Relaxed structures from a DFT study of B on Ga's site next to Mg on Ga's site in GaN (P63mc)

They can include metastable forms and reference structures, such as a clean host or a free molecule. Learned potentials proposed many of the starting structures, and made any amorphous part.

A periodic cell (BGa148MgN150, charge -1), relaxed in DD-r2SCAN (18.4% exact exchange):
300
Lattice="15.8551 0 0 -7.9275 13.7309 0 0 0 15.4707" pbc="T T T"
Ga 11.133 4.479 -0.001
Ga 4.761 4.574 0.001
Ga 7.931 4.573 0.002
Ga 3.166 7.322 -0.001
Ga 6.347 7.324 0
Ga -4.761 10.073 0.002
Ga 1.597 10.09 -0.001
Ga 4.758 10.072 0.001
Ga -6.358 12.822 0.002
Ga -3.175 12.817 0
Ga 0.011 12.821 0.001
Ga 3.216 12.865 0.004
N 12.671 1.828 1.675
N -0.008 1.833 1.938
N 3.165 1.829 1.941
N 6.343 1.829 1.943
N 9.513 1.832 1.939
N 1.591 4.578 1.945
N 4.759 4.576 1.947
N 7.925 4.577 1.947
N 11.093 4.57 1.941
N -3.173 7.328 1.946
N 0 7.327 1.945
N 3.172 7.325 1.946
N 6.344 7.324 1.946
N 9.516 7.32 1.943
N -4.759 10.072 1.948
N -1.587 10.071 1.945
N 1.588 10.075 1.945
N 4.757 10.068 1.945
N 7.926 10.073 1.943
N -6.345 12.815 1.946
N -3.173 12.815 1.945
N -0.001 12.816 1.945
N 3.174 12.814 1.943
N 6.334 12.818 1.938
N -1.586 4.577 2.014
Ga 11.131 0.936 2.503
Ga 14.23 0.942 2.494
Ga 12.698 3.633 2.5
Ga 1.57 0.92 2.568
Ga 4.752 0.917 2.572
Ga 7.933 0.916 2.571
Ga -0.014 3.673 2.57
Ga 3.166 3.663 2.574
Ga 6.342 3.66 2.578
Ga 9.515 3.662 2.573
Ga -1.588 6.389 2.572
Ga 1.58 6.406 2.572
Ga 4.756 6.407 2.576
Ga 7.931 6.407 2.577
Ga 11.107 6.398 2.567
Ga -3.172 9.15 2.576
Ga 0 9.151 2.573
Ga 3.17 9.154 2.576
Ga 6.343 9.154 2.577
Ga 9.512 9.152 2.573
Ga -4.761 11.902 2.578
Ga -1.586 11.9 2.576
Ga 1.589 11.906 2.574
Ga 4.756 11.899 2.573
Ga 7.919 11.908 2.57
N 1.581 0.914 4.517
N 4.755 0.916 4.521
N 7.928 0.915 4.519
N 11.11 0.922 4.472
N 14.251 0.924 4.468
N 12.674 3.639 4.482
N 0.009 3.658 4.527
N 3.172 3.661 4.523
N 6.342 3.66 4.525
N 9.508 3.661 4.518
N -1.588 6.417 4.531
N 1.585 6.408 4.523
N 4.757 6.408 4.524
N 7.927 6.407 4.524
N 11.099 6.405 4.519
N -3.173 9.156 4.525
N 0.001 9.157 4.523
N 3.171 9.155 4.524
N 6.341 9.154 4.524
N 9.51 9.153 4.522
N -4.759 11.901 4.525
N -1.587 11.902 4.524
N 1.585 11.903 4.52
N 4.755 11.897 4.517
N 7.924 11.902 4.518
Ga -0.013 1.83 5.132
Ga 9.523 1.828 5.134
Ga 12.681 1.832 5.143
Ga -1.594 4.57 5.117
Ga 11.106 4.567 5.135
Ga 3.173 12.826 5.134
Ga 6.337 12.829 5.131
Ga 3.165 1.83 5.152
Ga 6.343 1.829 5.155
Ga 1.582 4.575 5.156
Ga 4.755 4.576 5.155
Ga 7.929 4.575 5.157
Ga -3.171 7.321 5.155
Ga -0.004 7.322 5.155
Ga 3.168 7.322 5.154
Ga 6.342 7.323 5.156
Ga 9.517 7.32 5.154
Ga -4.758 10.069 5.155
Ga -1.586 10.069 5.155
Ga 1.585 10.072 5.154
Ga 4.756 10.071 5.157
Ga 7.926 10.072 5.154
Ga -6.346 12.818 5.153
Ga -3.173 12.817 5.155
Ga 0 12.817 5.154
N -0.006 1.828 7.086
N 3.168 1.829 7.1
N 6.342 1.829 7.102
N 9.515 1.829 7.086
N 12.682 1.828 7.089
N -1.59 4.574 7.079
N 1.583 4.575 7.104
N 4.757 4.576 7.102
N 7.93 4.575 7.104
N 11.099 4.574 7.088
N -3.174 7.322 7.105
N -0.001 7.324 7.104
N 3.172 7.324 7.101
N 6.343 7.323 7.103
N 9.513 7.322 7.101
N -4.759 10.07 7.102
N -1.587 10.07 7.101
N 1.585 10.072 7.102
N 4.756 10.072 7.103
N 7.927 10.071 7.102
N -6.345 12.816 7.101
N -3.172 12.816 7.102
N 0 12.816 7.102
N 3.171 12.818 7.085
N 6.34 12.818 7.083
Ga 1.578 0.918 7.732
Ga 4.754 0.916 7.736
Ga 7.932 0.917 7.734
Ga 11.097 0.915 7.726
Ga 14.268 0.915 7.725
Ga -0.01 3.66 7.729
Ga 3.168 3.66 7.734
Ga 6.342 3.66 7.736
Ga 9.52 3.657 7.733
Ga 12.686 3.663 7.725
Ga -1.587 6.398 7.731
Ga 1.584 6.407 7.734
Ga 4.756 6.407 7.735
Ga 7.929 6.407 7.736
Ga 11.099 6.4 7.734
Ga -3.172 9.152 7.735
Ga -0.001 9.153 7.736
Ga 3.17 9.155 7.735
Ga 6.342 9.155 7.736
Ga 9.512 9.153 7.736
Ga -4.76 11.901 7.735
Ga -1.586 11.9 7.736
Ga 1.589 11.903 7.733
Ga 4.756 11.907 7.731
Ga 7.921 11.904 7.733
N 1.578 0.918 9.68
N 4.755 0.916 9.683
N 7.933 0.918 9.683
N 11.096 0.913 9.667
N 14.268 0.912 9.665
N -0.009 3.658 9.681
N 3.171 3.659 9.678
N 6.343 3.66 9.681
N 9.519 3.656 9.684
N 12.685 3.66 9.668
N -1.587 6.398 9.681
N 1.586 6.408 9.676
N 4.757 6.407 9.68
N 7.929 6.406 9.682
N 11.097 6.398 9.681
N -3.172 9.153 9.679
N 0 9.155 9.68
N 3.171 9.155 9.68
N 6.342 9.154 9.681
N 9.511 9.152 9.683
N -4.76 11.901 9.68
N -1.586 11.901 9.682
N 1.59 11.904 9.682
N 4.756 11.906 9.682
N 7.92 11.903 9.682
Ga -0.013 1.827 10.325
Ga 3.165 1.83 10.318
Ga 6.344 1.829 10.317
Ga 9.524 1.826 10.329
Ga 12.683 1.83 10.295
Ga -1.596 4.568 10.343
Ga 1.58 4.575 10.309
Ga 4.755 4.575 10.315
Ga 7.932 4.573 10.313
Ga 11.11 4.567 10.33
Ga -3.171 7.318 10.314
Ga -0.003 7.32 10.314
Ga 3.169 7.322 10.315
Ga 6.343 7.322 10.315
Ga 9.518 7.318 10.319
Ga -4.757 10.068 10.316
Ga -1.586 10.067 10.317
Ga 1.585 10.071 10.317
Ga 4.756 10.073 10.313
Ga 7.927 10.072 10.317
Ga -6.346 12.818 10.315
Ga -3.173 12.815 10.316
Ga 0.001 12.816 10.316
Ga 3.172 12.826 10.327
Ga 6.339 12.827 10.328
N 12.68 1.819 12.213
N 1.588 4.579 12.245
N -0.026 1.816 12.268
N 3.162 1.828 12.264
N 6.347 1.827 12.264
N 9.535 1.82 12.28
N -1.608 4.559 12.294
N 4.758 4.575 12.258
N 7.931 4.573 12.257
N 11.116 4.557 12.278
N -3.177 7.324 12.25
N 0.001 7.324 12.251
N 3.173 7.324 12.259
N 6.345 7.322 12.26
N 9.52 7.317 12.265
N -4.759 10.07 12.259
N -1.587 10.069 12.261
N 1.588 10.077 12.261
N 4.757 10.072 12.257
N 7.927 10.075 12.264
N -6.346 12.816 12.259
N -3.173 12.815 12.261
N 0.001 12.816 12.26
N 3.174 12.835 12.278
N 6.336 12.836 12.279
Ga 1.565 0.917 12.902
Ga 4.752 0.916 12.896
Ga 7.94 0.915 12.899
Ga 11.144 0.937 12.946
Ga 14.222 0.944 12.944
Ga 0.008 3.656 12.91
Ga 3.166 3.664 12.896
Ga 6.344 3.661 12.894
Ga 9.517 3.659 12.9
Ga -1.59 6.409 12.913
Ga 1.581 6.405 12.894
Ga 4.756 6.407 12.895
Ga 7.931 6.404 12.895
Ga 11.112 6.39 12.901
Ga -3.173 9.148 12.897
Ga 0.001 9.151 12.897
Ga 3.171 9.155 12.894
Ga 6.342 9.155 12.893
Ga 9.514 9.151 12.896
Ga -4.762 11.901 12.895
Ga -1.585 11.899 12.895
Ga 1.592 11.909 12.899
Ga 4.756 11.902 12.897
Ga 7.919 11.912 12.899
Ga 12.678 3.59 12.968
N 1.54 0.909 14.843
N 4.755 0.918 14.841
N 7.971 0.921 14.843
N 0.076 3.624 14.805
N 3.189 3.662 14.836
N 6.347 3.66 14.837
N 9.497 3.657 14.836
N 1.588 6.41 14.836
N 4.761 6.409 14.839
N 7.931 6.405 14.838
N 11.121 6.351 14.845
N -1.594 6.463 14.816
N 9.508 9.149 14.842
N -3.183 9.165 14.839
N 0.014 9.174 14.84
N 3.175 9.158 14.838
N 6.342 9.155 14.837
N -4.767 11.905 14.839
N -1.581 11.907 14.839
N 1.616 11.938 14.843
N 4.756 11.895 14.835
N 7.892 11.936 14.844
N 11.299 1.011 14.92
N 14.038 1.04 14.914
N 12.606 3.333 14.903
B 12.648 1.845 15.448
Ga 3.145 1.832 15.464
Ga 6.358 1.829 15.468
Ga 9.586 1.839 15.469
Ga -0.075 1.86 15.463
Mg -1.616 4.513 15.45
Ga 1.579 4.564 15.463
Ga -3.156 7.316 15.466
Ga -0.019 7.316 15.462
Ga 9.533 7.299 15.468
Ga -1.585 10.067 15.468
Ga 7.918 10.086 15.469
Ga 6.289 12.883 15.469

A periodic cell (BGa148MgN150, net moment 1 μB), relaxed in r2SCAN:
300
Lattice="15.919 0 0 -7.9595 13.7863 0 0 0 15.5531" pbc="T T T"
Ga 6.374 1.843 0.003
Ga 9.529 1.872 0.023
Ga 4.773 4.601 0.002
Ga 7.936 4.608 0.01
Ga 11.111 4.572 0.025
Ga -3.162 7.349 0.003
Ga 9.562 7.336 0.003
Ga 3.174 7.355 0
Ga 6.363 7.357 0.001
Ga -4.77 10.106 0.003
Ga -1.587 10.106 0
Ga 1.603 10.133 0.002
Ga 4.772 10.109 0
Ga 7.968 10.088 0
Ga 6.378 12.813 0.001
Ga -3.175 12.864 0
Ga 0.01 12.869 0.009
Ga 3.234 12.922 0.031
B 12.275 2.064 0.151
N 12.623 1.88 1.652
N -0.014 1.847 1.936
N 3.173 1.84 1.95
N -6.373 12.869 1.948
N 6.35 12.872 1.938
N 6.358 1.842 1.955
N 9.522 1.849 1.962
N -1.604 4.596 2.027
N 1.588 4.598 1.951
N 4.77 4.599 1.956
N 7.943 4.603 1.961
N 11.114 4.607 1.966
N -3.191 7.358 1.96
N -0.006 7.356 1.955
N 3.179 7.358 1.954
N 6.362 7.358 1.955
N 9.545 7.357 1.956
N -4.78 10.113 1.956
N -1.595 10.113 1.956
N 1.59 10.118 1.955
N 4.771 10.114 1.953
N 7.953 10.116 1.952
N -3.187 12.869 1.953
N -0.005 12.871 1.96
N 3.179 12.871 1.967
Ga 14.279 0.951 2.47
Ga 12.73 3.695 2.548
Ga 1.577 0.922 2.585
Ga 4.764 0.921 2.592
Ga 7.94 0.919 2.604
Ga 11.121 0.928 2.557
Ga -0.019 3.696 2.589
Ga 3.172 3.682 2.59
Ga 6.355 3.68 2.6
Ga 9.531 3.689 2.609
Ga -1.598 6.421 2.593
Ga 1.582 6.435 2.588
Ga 4.768 6.438 2.593
Ga 7.952 6.441 2.598
Ga 11.141 6.446 2.6
Ga -3.186 9.19 2.595
Ga -0.003 9.188 2.591
Ga 3.177 9.192 2.594
Ga 6.362 9.194 2.593
Ga 9.548 9.195 2.594
Ga -4.779 11.949 2.592
Ga -1.597 11.946 2.596
Ga 1.583 11.949 2.598
Ga 4.767 11.945 2.597
Ga 7.955 11.957 2.587
N 1.58 0.92 4.536
N 4.769 0.921 4.546
N 11.141 0.93 4.51
N 14.289 0.939 4.455
N 0.001 3.677 4.549
N 3.179 3.679 4.545
N 12.714 3.661 4.516
N 1.587 6.436 4.547
N 4.771 6.437 4.547
N -0.002 9.194 4.548
N 3.18 9.195 4.547
N 6.362 9.195 4.546
N 9.546 9.194 4.547
N 4.768 11.95 4.542
N -4.78 11.95 4.544
N -1.596 11.95 4.549
N 1.586 11.953 4.549
N 7.95 11.956 4.537
N 7.952 0.92 4.553
N 6.361 3.678 4.552
N 9.539 3.68 4.554
N -1.599 6.444 4.558
N 7.954 6.437 4.551
N 11.139 6.436 4.553
N -3.188 9.194 4.55
Ga -0.022 1.84 5.151
Ga 3.174 1.841 5.179
Ga 6.36 1.84 5.191
Ga 9.546 1.842 5.181
Ga 12.724 1.844 5.175
Ga -1.604 4.594 5.155
Ga 1.585 4.596 5.185
Ga 4.768 4.598 5.186
Ga 7.95 4.6 5.194
Ga 11.139 4.594 5.18
Ga -3.186 7.355 5.193
Ga -0.007 7.354 5.188
Ga 3.177 7.354 5.184
Ga 6.362 7.356 5.187
Ga 9.548 7.355 5.19
Ga -4.779 10.112 5.185
Ga -1.594 10.11 5.187
Ga 1.587 10.112 5.188
Ga 4.771 10.112 5.187
Ga 7.954 10.115 5.181
Ga -6.372 12.87 5.176
Ga -3.188 12.869 5.185
Ga -0.006 12.868 5.192
Ga 3.178 12.876 5.173
Ga 6.356 12.888 5.151
N -0.01 1.835 7.114
N 3.182 1.838 7.132
N 6.367 1.838 7.144
N 9.552 1.838 7.136
N 12.732 1.837 7.128
N -1.602 4.592 7.121
N 1.587 4.595 7.139
N 4.773 4.597 7.139
N 7.959 4.595 7.147
N 11.141 4.592 7.137
N -3.187 7.351 7.148
N -0.004 7.353 7.145
N 3.181 7.355 7.138
N 6.365 7.354 7.14
N 9.55 7.351 7.143
N -4.777 10.109 7.138
N -1.593 10.111 7.141
N 1.59 10.114 7.143
N 4.773 10.114 7.139
N 7.958 10.11 7.134
N -6.368 12.866 7.128
N -3.184 12.867 7.138
N 0 12.869 7.146
N 3.18 12.874 7.128
N 6.364 12.874 7.112
Ga 1.587 0.92 7.759
Ga 4.773 0.919 7.777
Ga 7.961 0.921 7.784
Ga 11.142 0.92 7.777
Ga 14.325 0.919 7.765
Ga -0.012 3.678 7.765
Ga 3.179 3.677 7.774
Ga 6.364 3.677 7.781
Ga 9.553 3.675 7.785
Ga 12.735 3.677 7.776
Ga -1.595 6.424 7.781
Ga 1.589 6.434 7.777
Ga 4.772 6.435 7.778
Ga 7.957 6.435 7.781
Ga 11.142 6.429 7.783
Ga -3.184 9.189 7.78
Ga -0.002 9.19 7.782
Ga 3.181 9.192 7.779
Ga 6.365 9.193 7.776
Ga 9.551 9.19 7.776
Ga -4.777 11.947 7.774
Ga -1.593 11.947 7.781
Ga 1.594 11.951 7.783
Ga 4.772 11.955 7.767
Ga 7.956 11.95 7.76
N 1.599 0.916 9.712
N 4.781 0.918 9.73
N 7.97 0.922 9.742
N 11.147 0.92 9.732
N 14.333 0.912 9.718
N -0.01 3.679 9.726
N 3.184 3.675 9.725
N 6.368 3.676 9.733
N 9.556 3.671 9.745
N 12.736 3.668 9.733
N -1.592 6.417 9.742
N 1.592 6.435 9.728
N 4.775 6.434 9.731
N 7.96 6.433 9.734
N 11.144 6.42 9.739
N -3.181 9.187 9.732
N 0.002 9.191 9.735
N 3.183 9.192 9.733
N 6.367 9.191 9.729
N 9.555 9.184 9.73
N -4.771 11.945 9.727
N -1.587 11.947 9.734
N 7.964 11.942 9.715
N 1.602 11.954 9.741
N 4.77 11.952 9.726
Ga 0.011 1.838 10.346
Ga 6.373 12.857 10.35
Ga 3.187 1.838 10.363
Ga 6.372 1.838 10.371
Ga 9.564 1.835 10.39
Ga 12.744 1.832 10.358
Ga -1.602 4.582 10.409
Ga 1.59 4.596 10.362
Ga 4.773 4.596 10.369
Ga 7.96 4.594 10.371
Ga 11.153 4.584 10.391
Ga -3.182 7.347 10.373
Ga -0.002 7.348 10.373
Ga 9.556 7.346 10.373
Ga 3.181 7.352 10.371
Ga 6.366 7.352 10.369
Ga -4.772 10.106 10.369
Ga -1.59 10.107 10.374
Ga 1.593 10.112 10.375
Ga 4.775 10.111 10.366
Ga 7.964 10.105 10.363
Ga -6.364 12.865 10.357
Ga -3.18 12.865 10.369
Ga 0.004 12.867 10.374
Ga 3.189 12.879 10.389
N 0.024 1.83 12.289
N 3.196 1.838 12.316
N 6.381 1.838 12.326
N 12.764 1.808 12.31
N 1.596 4.598 12.308
N 4.778 4.597 12.321
N 7.959 4.594 12.324
N -3.186 7.348 12.319
N -0.001 7.349 12.32
N 9.56 7.338 12.328
N 3.184 7.356 12.323
N 6.368 7.352 12.323
N -4.771 10.105 12.321
N -1.589 10.107 12.326
N 1.596 10.122 12.33
N 4.777 10.113 12.321
N 7.968 10.098 12.317
N 6.38 12.844 12.301
N -6.358 12.86 12.312
N -3.176 12.865 12.322
N 0.008 12.868 12.329
N 9.582 1.832 12.358
N -1.623 4.562 12.384
N 11.16 4.567 12.355
N 3.196 12.9 12.362
Ga 1.606 0.913 12.948
Ga 14.359 0.904 12.901
Ga 7.974 11.935 12.947
Ga 4.785 0.918 12.958
Ga 7.972 0.917 12.963
Ga 11.194 0.952 13.022
Ga 12.715 3.595 13.042
Ga 0.018 3.663 12.972
Ga 3.183 3.679 12.96
Ga 6.365 3.678 12.963
Ga 9.545 3.681 12.973
Ga -1.595 6.432 12.991
Ga 1.589 6.432 12.962
Ga 4.773 6.435 12.962
Ga 7.96 6.434 12.963
Ga 11.157 6.418 12.966
Ga -3.18 9.182 12.966
Ga 0.004 9.187 12.968
Ga 3.184 9.192 12.962
Ga 6.37 9.19 12.957
Ga 9.561 9.18 12.959
Ga -4.768 11.942 12.957
Ga -1.585 11.944 12.964
Ga 4.784 11.948 12.958
Ga 1.603 11.96 12.974
N 14.557 0.79 14.821
N 1.631 0.893 14.902
N 4.793 0.916 14.913
N 7.984 0.921 14.919
N 0.075 3.636 14.881
N 3.202 3.678 14.912
N 6.364 3.677 14.916
N 9.515 3.687 14.924
N 1.592 6.438 14.913
N 4.774 6.439 14.916
N 7.957 6.439 14.917
N 11.161 6.398 14.921
N -1.604 6.471 14.904
N -3.187 9.197 14.917
N 0.017 9.21 14.919
N 3.185 9.199 14.915
N 6.366 9.195 14.912
N 9.562 9.175 14.914
N -4.764 11.941 14.911
N 7.981 11.925 14.904
N -1.578 11.952 14.918
N 1.634 12.001 14.929
N 4.777 11.955 14.912
N 11.316 1.067 15.043
N 12.585 3.351 15.028
Ga 3.202 1.845 15.549
Ga 0.069 1.871 15.546
Mg -1.628 4.515 15.547
Ga 1.588 4.591 15.543
Ga -0.022 7.344 15.546
Ga -6.352 12.856 15.549

A periodic cell (BGa148MgN150, charge -1), relaxed in r2SCAN:
300
Lattice="15.919 0 0 -7.9595 13.7863 0 0 0 15.5531" pbc="T T T"
Ga 9.624 1.846 -0.001
Ga 11.179 4.496 -0.001
Ga 4.78 4.592 0.001
Ga 7.963 4.591 0.003
Ga 3.178 7.352 -0.001
Ga 6.373 7.353 0.001
Ga -4.78 10.113 0.003
Ga 1.603 10.131 0
Ga 4.777 10.113 0.002
Ga 7.95 10.126 -0.001
Ga -6.383 12.873 0.003
Ga -3.187 12.869 0
Ga 0.011 12.873 0.002
Ga 3.229 12.918 0.004
Ga 6.314 12.936 -0.001
N 12.722 1.837 1.679
N -0.008 1.841 1.947
N 9.552 1.84 1.948
N 6.359 12.87 1.947
N 3.177 1.837 1.951
N 6.369 1.836 1.952
N -1.592 4.595 2.021
N 1.596 4.596 1.954
N 4.778 4.595 1.956
N 7.957 4.595 1.956
N 11.139 4.588 1.951
N 9.554 7.35 1.952
N -3.185 7.357 1.955
N -0.001 7.356 1.954
N 3.185 7.354 1.955
N 6.37 7.353 1.955
N -4.778 10.113 1.957
N -1.593 10.112 1.954
N 1.594 10.116 1.954
N 4.776 10.108 1.955
N 7.958 10.114 1.953
N -6.371 12.867 1.955
N -3.186 12.867 1.955
N -0.001 12.867 1.954
N 3.186 12.866 1.953
Ga 11.177 0.941 2.517
Ga 14.286 0.947 2.508
Ga 12.75 3.648 2.515
Ga 1.576 0.924 2.582
Ga 4.771 0.921 2.587
Ga 7.965 0.92 2.586
Ga -0.015 3.688 2.585
Ga 3.178 3.678 2.589
Ga 6.368 3.675 2.593
Ga 9.553 3.677 2.587
Ga -1.594 6.414 2.587
Ga 1.586 6.432 2.586
Ga 4.775 6.433 2.591
Ga 7.963 6.433 2.591
Ga 11.152 6.424 2.582
Ga -3.185 9.187 2.591
Ga 0 9.187 2.587
Ga 3.182 9.191 2.591
Ga 6.368 9.191 2.592
Ga 9.551 9.189 2.588
Ga -4.78 11.95 2.593
Ga -1.593 11.948 2.591
Ga 4.775 11.948 2.588
Ga 1.595 11.954 2.588
Ga 7.951 11.957 2.585
N 1.587 0.918 4.54
N 4.774 0.92 4.544
N 7.96 0.919 4.542
N 11.155 0.926 4.494
N 14.308 0.929 4.491
N 3.185 3.676 4.546
N 6.368 3.675 4.548
N 9.547 3.676 4.541
N 12.725 3.654 4.506
N 1.591 6.434 4.546
N 4.776 6.434 4.547
N 7.959 6.433 4.547
N 11.144 6.43 4.542
N -3.186 9.193 4.548
N 0.001 9.194 4.546
N 3.184 9.192 4.547
N 6.367 9.191 4.547
N 9.549 9.19 4.545
N -4.778 11.949 4.548
N -1.593 11.95 4.547
N 4.774 11.945 4.54
N 1.592 11.951 4.543
N 7.956 11.95 4.541
N 0.009 3.673 4.55
N -1.594 6.442 4.555
Ga -1.6 4.588 5.147
Ga -0.013 1.838 5.161
Ga 3.178 1.838 5.181
Ga 6.368 1.837 5.183
Ga 9.561 1.836 5.162
Ga 12.732 1.839 5.172
Ga 1.589 4.593 5.185
Ga 4.774 4.594 5.183
Ga 7.961 4.594 5.185
Ga 11.15 4.586 5.164
Ga 9.555 7.349 5.182
Ga -3.184 7.351 5.184
Ga -0.004 7.352 5.184
Ga 3.181 7.352 5.182
Ga 6.368 7.352 5.184
Ga -4.777 10.11 5.183
Ga -1.593 10.109 5.183
Ga 1.591 10.113 5.183
Ga 4.775 10.112 5.185
Ga 7.958 10.113 5.183
Ga -6.372 12.87 5.181
Ga -3.186 12.868 5.183
Ga 0 12.868 5.183
Ga 3.186 12.878 5.162
Ga 6.362 12.881 5.159
N -0.006 1.835 7.123
N 3.181 1.836 7.137
N 6.368 1.836 7.139
N 9.554 1.836 7.122
N 12.733 1.836 7.127
N -1.596 4.592 7.117
N 1.59 4.594 7.142
N 4.776 4.595 7.139
N 7.962 4.593 7.141
N 11.144 4.592 7.125
N -3.187 7.351 7.142
N -0.001 7.353 7.141
N 3.184 7.353 7.137
N 6.368 7.353 7.139
N 9.552 7.352 7.138
N -4.778 10.11 7.139
N -1.593 10.111 7.138
N 1.592 10.112 7.138
N 4.775 10.113 7.14
N 7.959 10.112 7.139
N -6.371 12.868 7.137
N -3.185 12.867 7.139
N 0 12.868 7.139
N 3.184 12.87 7.122
N 6.365 12.87 7.12
Ga 1.584 0.922 7.774
Ga 4.773 0.92 7.778
Ga 7.964 0.921 7.776
Ga 11.142 0.919 7.768
Ga 14.326 0.918 7.767
Ga -0.01 3.674 7.772
Ga 3.181 3.675 7.777
Ga 6.368 3.675 7.778
Ga 9.558 3.672 7.775
Ga 12.737 3.678 7.767
Ga -1.594 6.424 7.774
Ga 1.59 6.433 7.776
Ga 4.775 6.433 7.777
Ga 7.961 6.432 7.778
Ga 11.143 6.426 7.777
Ga -3.185 9.189 7.777
Ga -0.001 9.19 7.778
Ga 3.183 9.191 7.777
Ga 6.367 9.192 7.778
Ga 9.55 9.19 7.778
Ga -4.779 11.949 7.777
Ga -1.592 11.948 7.778
Ga 1.596 11.951 7.775
Ga 4.775 11.955 7.773
Ga 7.953 11.952 7.775
N 1.585 0.921 9.73
N 4.774 0.92 9.733
N 7.965 0.921 9.734
N 11.141 0.917 9.718
N 14.325 0.916 9.716
N -0.009 3.673 9.733
N 3.184 3.674 9.729
N 6.368 3.675 9.731
N 9.557 3.671 9.735
N 12.736 3.675 9.719
N -1.593 6.423 9.733
N 1.592 6.434 9.727
N 4.776 6.433 9.731
N 7.961 6.432 9.732
N 11.142 6.424 9.732
N -3.185 9.19 9.73
N 0 9.192 9.731
N 3.183 9.192 9.731
N 6.368 9.191 9.732
N 9.55 9.189 9.733
N -4.779 11.949 9.731
N -1.592 11.949 9.732
N 1.597 11.952 9.732
N 4.775 11.954 9.733
N 7.952 11.951 9.732
Ga -0.013 1.835 10.381
Ga 3.177 1.838 10.374
Ga 6.369 1.837 10.373
Ga 9.562 1.833 10.385
Ga 12.734 1.837 10.351
Ga -1.603 4.587 10.4
Ga 1.587 4.594 10.366
Ga 4.774 4.594 10.371
Ga 7.964 4.592 10.369
Ga 11.154 4.585 10.387
Ga -3.184 7.348 10.37
Ga -0.002 7.349 10.37
Ga 9.556 7.348 10.375
Ga 3.182 7.352 10.371
Ga 6.368 7.351 10.371
Ga -4.776 10.109 10.372
Ga -1.593 10.108 10.373
Ga 1.591 10.112 10.372
Ga 4.775 10.113 10.368
Ga 7.959 10.113 10.373
Ga -6.372 12.87 10.371
Ga -3.186 12.867 10.372
Ga 0.001 12.868 10.371
Ga 3.185 12.878 10.383
Ga 6.364 12.879 10.384
N -0.026 1.823 12.333
N 3.175 1.835 12.328
N 6.372 1.834 12.328
N 9.573 1.828 12.345
N 12.731 1.826 12.278
N 1.595 4.597 12.309
N 4.778 4.594 12.322
N 7.963 4.592 12.321
N 11.161 4.575 12.343
N 9.558 7.346 12.33
N -3.19 7.354 12.315
N 0.001 7.353 12.316
N 3.185 7.354 12.323
N 6.37 7.352 12.324
N -4.778 10.111 12.323
N -1.593 10.109 12.325
N 1.594 10.117 12.326
N 4.776 10.112 12.321
N 7.959 10.115 12.328
N -6.372 12.867 12.323
N -3.186 12.867 12.325
N 0.001 12.867 12.324
N 3.187 12.886 12.342
N 6.361 12.887 12.343
N -1.614 4.577 12.36
Ga 1.572 0.921 12.971
Ga 4.772 0.92 12.966
Ga 7.972 0.918 12.969
Ga 11.189 0.941 13.016
Ga 14.279 0.948 13.014
Ga 12.728 3.604 13.039
Ga 0.008 3.671 12.98
Ga 3.179 3.678 12.965
Ga 6.37 3.676 12.964
Ga 9.556 3.674 12.969
Ga -1.596 6.436 12.983
Ga 1.588 6.431 12.964
Ga 4.776 6.433 12.964
Ga 7.963 6.43 12.964
Ga 11.156 6.415 12.971
Ga -3.186 9.185 12.966
Ga 0.001 9.188 12.967
Ga 3.184 9.192 12.963
Ga 6.368 9.192 12.962
Ga 9.552 9.188 12.966
Ga -4.781 11.949 12.964
Ga -1.592 11.947 12.964
Ga 4.775 11.949 12.966
Ga 1.598 11.957 12.968
Ga 7.951 11.96 12.969
N 1.546 0.912 14.921
N 4.774 0.922 14.919
N 8.003 0.925 14.921
N 0.075 3.64 14.884
N 3.202 3.677 14.914
N 6.373 3.675 14.915
N 9.536 3.672 14.914
N 1.594 6.435 14.914
N 4.78 6.435 14.917
N 7.964 6.43 14.916
N 11.167 6.376 14.923
N -1.601 6.486 14.895
N -3.196 9.203 14.917
N 0.014 9.211 14.918
N 3.187 9.195 14.915
N 6.368 9.192 14.915
N 9.547 9.186 14.92
N 4.775 11.943 14.913
N -4.787 11.953 14.917
N -1.588 11.955 14.917
N 1.622 11.987 14.921
N 7.923 11.985 14.922
N 11.348 1.017 14.999
N 14.091 1.047 14.993
N 12.659 3.345 14.984
Ga 3.158 1.84 15.547
Ga -0.075 1.868 15.546
B 12.699 1.853 15.528
Mg -1.623 4.531 15.533
Ga 1.585 4.582 15.546
Ga -3.168 7.346 15.549
Ga -0.02 7.346 15.544
Ga 6.384 1.837 15.551
Ga 9.572 7.328 15.551
Ga -1.592 10.108 15.551
